Computed values

O-site F dopant in amorphous InGaZnO (In/Ga/Zn = 2/2/1), at an O site originally bonded to In at 2.05 Å, In at 2.13 Å, In at 2.16 Å
functional: r2SCAN meta-GGA
remark: a learned potential made the glass; not checked against measurements; one site in one model
transition level below conduction band (+1/-1): -0.49 eV

threefold-coordinated Si atom (two Si neighbors, one Ge neighbor, one dangling bond) near the interface of nitrided SiO₂ on Si₀.₇₅Ge₀.₂₅(110) strained to the in-plane lattice constant of Si, 1.0 Å into the Si0.75Ge0.25 from interface 2
functional: r2SCAN meta-GGA
remark: one site in one model; one charge is only metastable; the same calculation in HSE06 failed its lab check on Si and SiC
transition level above valence band of Si0.75Ge0.25 (+1/0): -0.29 eV

L21 SnHfNi₂
functional: RPBE + Boltzmann transport with electron-phonon scattering
remark: the same calculation in r2SCAN missed its lab check on Hall coefficients for a constant mean free path
ordinary weak-field Hall coefficient at 295 K (negative if electron-like): 3.29 ×10⁻¹⁰ m³/C
phonon-limited Hall mobility at 295 K: 8.2 cm²/(V s)

O vacancy with added F near the interface of Al2O3 on Al0.25Ga0.75N(0001), 0.8 Å into the amorphous Al2O3 from interface 1, the Ga face, (0001), of Al0.25Ga0.75N against Al2O3
functional: r2SCAN meta-GGA
remark: one site in one model; not checked against measurements
binding energy (positive if bound) relative to a free F atom (charge +1 before and after): 6.67 eV
binding energy (positive if bound) relative to a free F atom (Fermi level at the CBM of Al0.25Ga0.75N): 5.52 eV

fluorine-containing [11̄0] symmetric tilt boundary Σ11(332) in bcc molybdenum, 1.07 solute atoms per nm²
functional: DFT (PBEsol)
remark: the same calculation in r2SCAN missed its lab check
segregation energy from its most stable site in bulk Mo (negative if bound) (most stable site): -2.29 eV

gas-phase reaction CoCl2(tmeda) → CoCl(tmeda) + Cl, tmeda: tetramethylethylenediamine
functional: CCSD(T)//PBE0-D3(BJ)
remark: the program warned about an electronic state
bond dissociation enthalpy at 298 K: 418.7 kJ/mol

Zn(C₂H₅)₂ + CH₃CH(CH₃)OH → Zn(CH₃CH(CH₃)O)(C₂H₅) + C₂H₆ (protonolysis, gas phase)
functional: transition-state theory with Eckart tunneling on ωB97M-V//ωB97X-D3(BJ)
remark: this method missed its lab check on rates
log10 of the reaction probability per collision (100 °C, high-pressure limit): -14.0
log10 of the reaction probability per collision (200 °C, high-pressure limit): -12.6
log10 of the reaction probability per collision (300 °C, high-pressure limit): -11.6
log10 of the reaction probability per collision (400 °C, high-pressure limit): -10.8

tetragonal (P42/nmc) phase of HfO₂ doped with Nd on 6.25% of cation sites, with 1.56% of the O sites vacant for charge compensation, stress-free, one quasi-random Hf30Nd2O63 cell
functional: DFT (PBEsol)
remark: not checked against measurements; the tetragonal cell is distorted, and is tetragonal only on average
mean optical permittivity: 5.12

TaB2 [P6/mmm], Co migration by the interstitial mechanism
functional: r2SCAN meta-GGA
magnetic moment of Co (in the lowest state): 0.0 μB
relaxation volume (in the lowest state): 17.0 Å³
shortest Co-B distance (in the lowest state): 1.90 Å

Ru(Me-amd)2(CO)2 adsorbed on Ru(0001) precovered with 5.0 O per nm², 1.59 nm² cell, Me-amd: N,N'-dimethylacetamidinate
functional: rev-vdW-DF2
remark: this method missed its lab check on clean surfaces
adsorption energy (negative if bound): -3.02 eV
change in adsorption energy from the clean surface (positive if weaker): 0.61 eV

CH₃NCH(O)O* → CH₃NCHO* + O* on Cu(111)
functional: rev-vdW-DF2
C-O distance in the transition state (breaking bond): 1.67 Å
magnitude of the transition state's imaginary frequency (rigid slab): 343 cm-1
net Bader charge on the adsorbate in the transition state: -1.44 e
zero-point correction to the forward barrier: -0.02 eV

gas-phase reaction SiF3(NEtMe) → SiF3 + NEtMe
functional: a collision-limit estimate on CCSD(T)//PBE0-D3(BJ)
remark: not checked against measurements
log10 of an upper bound on the high-pressure rate constant in s⁻¹ (200 °C): -29.6
log10 of an upper bound on the high-pressure rate constant in s⁻¹ (300 °C): -21.0
log10 of an upper bound on the high-pressure rate constant in s⁻¹ (400 °C): -15.0

aqueous cleavage of the Si-O bond of Si(OH)3-OH by NH2OH (by its O), 3 further explicit waters, etchant at 1 mol/L, associative path
functional: DLPNO-CCSD(T)/CBS//B3LYP-D4 plus ωB97M-V/SMD solvation
remark: this method missed its lab check; in ωB97M-V/SMD it lies below a neighboring minimum, so is no barrier from that side
Gibbs energy of the third transition state relative to the separated reactants (Si-O breaks, 25 °C): 73.2 kJ/mol

non-crystalline In–Ga–Zn oxide with [In]:[Ga]:[Zn] = 4:1:1, O atom (bonded to 2 In and 1 Zn at 1.87 to 2.14 Å), defect-free, quenched sample 1
functional: r²SCAN with semicore states
remark: such values missed their lab check; a learned potential made the glass
quadrupole coupling C_Q of ¹⁷O: 5.07 MHz

m-hafnium oxide, point defect Au_Hf, charge +2, spin 1/2, about C1 symmetry, nucleus: Au with 6 O at 1.96 to 2.07 Å, part of the defect, 2.86 Å from the atom with the most spin
functional: HSE06 hybrid DFT
remark: transition-metal guests' couplings missed their lab check
isotropic ¹⁹⁷Au hyperfine coupling a: -3.27 MHz
axial ¹⁹⁷Au hyperfine coupling b (A∥ = a + 2b): 0.11 MHz

dissociation of adsorbed Ta(CO)₄ into adsorbed Ta(CO)₃ and CO on the Si-terminated TaSi₂(101̄2) surface
functional: harmonic transition-state theory on optB88-vdW//rev-vdW-DF2
remark: the same calculation in rev-vdW-DF2 missed its lab check on barriers; the surface itself rearranges; the barrier may be too low, as DFT didn't follow the whole path
log10 of the forward rate constant in s⁻¹ (200 °C): 10.3
log10 of the forward rate constant in s⁻¹ (300 °C): 10.8
log10 of the forward rate constant in s⁻¹ (400 °C): 11.2

α-Al2O3 [R-3c], As on Al's site, charge +2, no free-carrier scattering, 1e20 defects/cm³, averaged over directions
functional: HSE06 (partly with r²SCAN force constants) + T-matrix and Boltzmann transport
remark: the same calculation in r2SCAN missed its lab check on dopants that give free carriers; the defect's scattering is probably a little low
lattice thermal conductivity at 300 K (with only the defect's force-constant change): 34.6 W/(m K)

In₂O₃ in the amorphous phase, O atom (bonded to 3 In; 2.92 Å from the defect) at an O vacancy holding one H (charge +1; as H on metal; the missing O was bonded to 3 In; nearest metals In at 1.6 Å, In at 2.2 Å, In at 2.4 Å, In at 3.1 Å and In at 3.8 Å)
functional: HSE06 on r²SCAN geometries
remark: such values missed their lab check; a learned potential made the glass; includes a lasting rearrangement of the glass
quadrupole coupling C_Q of ¹⁷O: 4.52 MHz

InGaZnO₄ in the amorphous phase, O atom (bonded to 2 In, 1 Ga and 1 Zn; 2.89 Å from the defect) at an O vacancy holding one H (charge +1; as H on metal; the missing O was bonded to 3 In; nearest metals In at 2.0 Å, In at 2.1 Å, In at 2.3 Å, Zn at 3.1 Å and In at 3.1 Å)
functional: r2SCAN meta-GGA
remark: such values missed their lab check; a learned potential made the glass
quadrupole coupling C_Q of ¹⁷O: 2.12 MHz
field-gradient asymmetry η: 0.51

beta-Si3N4 [P63/m], interstitial Si, charge -2, atom: Si with 2 N at 2.21 to 2.54 Å and 4 Si at 2.37 to 2.61 Å, part of the defect
functional: r²SCAN ΔSCF
remark: such values missed their lab check; the frozen core may make Si's shifts 10 to 20% too large
core-level Si 2p binding-energy shift (relative to the perfect crystal): -5.44 eV
initial-state part of the Si 2p shift (relative to the perfect crystal): -4.58 eV
final-state (screening) part of the Si 2p shift (relative to the perfect crystal): -0.86 eV

O_Co defect 1.9 Å beneath the Co/Si-terminated (110) surface of CoSi₂, O relaxes off the site
functional: rev-vdW-DF2
remark: this method missed its lab check on pure metals; metastable, as the impurity lies over 1 eV lower away from the site
substitution energy (O taken from gaseous H2O minus H2, Co returned to ferromagnetic solid Co): 1.68 eV
segregation energy (from the like site 3.8 Å deep, negative if this site is favored): -0.11 eV

isolated neutral Zn–La diatomic system, lowest electronic state found, relative to the separate atoms
functional: scalar-relativistic MP2
remark: not checked against measurements; less sure, as one determinant describes the pair poorly
interaction energy (2 Å apart): 3.717 eV
interaction energy (2.2 Å apart): 1.598 eV

α-cristobalite SiO2(101) with 4.9 single silanols per nm², Si atom (in C4H11O3Si; bonded to 3 O, and to O of the surface) of the adsorbed product of the step O-Si(OEt)3* + H2O → O-Si(OH)(OEt)2* + EtOH (earlier: Si(OEt)4 binds at O-H and loses OEt as EtOH), coverage 0.61 per nm²
functional: HSE06 ΔSCF on r²SCAN+rVV10 geometries
remark: its lab check passed, but had no case like this; the product may have lower forms
core-level Si 2p3/2 binding energy (from the vacuum level of the adsorbate-free surface, calibrated to one measured line): 108.49 eV
core-level Si 2p3/2 binding-energy shift (relative to the substrate's own line): -0.20 eV

a-Ga-Zn-O (cation ratio Ga:Zn = 1:1), Ga atom (bonded to 4 O; 3.51 Å from the defect) at an O vacancy holding two H (charge 0; as two H on metals; the missing O was bonded to 2 Ga and 1 Zn; nearest metals Ga at 1.8 Å, Zn at 1.9 Å, Ga at 2.2 Å, Zn at 3.2 Å and Ga at 3.2 Å)
functional: r2SCAN meta-GGA
remark: such values missed their lab check; a learned potential made the glass
quadrupole coupling C_Q of ⁷¹Ga: -9.8 MHz
field-gradient asymmetry η: 0.82

Si₄O₅N₂ on (001)-oriented Si, O atom (bonded to 2 Si at 1.64 Å with an angle of 154°; 2.6 Å from the defect's centre; 3.5 Å into the amorphous Si4O5N2 from the interface) at an O vacancy (charge 0; 4.8 Å into the amorphous Si4O5N2 from the interface) in a stack
functional: r²SCAN ΔSCF on HSE06 geometries
remark: atoms' shifts narrowly missed their lab check; one small model of the interface
core-level O 1s binding-energy shift (relative to the mean line inside the amorphous Si4O5N2 without the defect): -0.25 eV

one extra Ru atom in 7% F fluorosilicate glass (SiOF), charge +2, mean over cells' lowest sites
functional: r2SCAN meta-GGA
remark: the glass is a bond-switching model
Bader charge of Ru: 1.43 e
net spin moment: 4 μB

SF4 adsorbed on bare Ir(111), coverage 0.98 per nm², intact
functional: rev-vdW-DF2
remark: the same calculation in r2SCAN+rVV10 missed its lab check; at best metastable, as a reacted form is lower in r2SCAN+rVV10
adsorption energy (negative if bound): -0.51 eV

bare Cu₂O(111) surface, ordered monolayer of the sulfonic acid C18H38O3S (R-SO3H → RSO3* + H*, R = octadecyl, H* on a surface anion), 3.23 molecules per nm², 1 per cell
functional: rev-vdW-DF2
remark: this kind of calculation missed its lab check; such tilts were far too large; a non-stoichiometric surface may be more stable; includes a rearrangement of the surface
tilt of the tails from the surface normal: 53 degrees

anatase TiO2 with 1 Al for Ti and 1 interstitial H in 8 formula units, lowest arrangement found, stress-free, space group P1, the ideal anatase cell's axes a ≤ b
functional: PBEsol on r²SCAN+rVV10 geometries
remark: this method missed its lab check
optical permittivity along a: 6.36
optical permittivity along b: 6.20
optical permittivity along c: 5.68

second transition state for Ga–O bond breaking in Ga₂O₃ wet etching by aqueous Cl⁻ (cluster model Ga(OH)₂(H₂O)-OGa(OH)₂(H₂O)), 3 further explicit waters, etchant at 1 mol/L, a path on which the metal first binds the new group; at this point: Ga-O breaks
functional: B3LYP-D4/C-PCM
Ga-O distance (bond to the leaving group): 2.646 Å
magnitude of the imaginary frequency: 90 cm-1

aqueous reaction CH3COOH + Ga(OH)2(PH2)(H2O) → Ga(OH)2(OC(O)(CH3))(H2O) + PH3, undissociated molecules at 1 mol/L in pure water, no explicit solvent
functional: PBE0-D3(BJ)/SMD//B3LYP-D4
remark: checked against only a few measurements
Gibbs energy of reaction at 25 °C: -27.3 kJ/mol

the gas-phase dissociative ionization e⁻ + Ti(MeCp)F3 → TiF3 + MeCp⁺ + 2 e⁻
functional: B2GP-PLYP-D3(BJ)//ωB97X-D3(BJ)
remark: not checked against measurements; a ground state's spin is unsure
thermochemical threshold energy at 0 K: 11.19 eV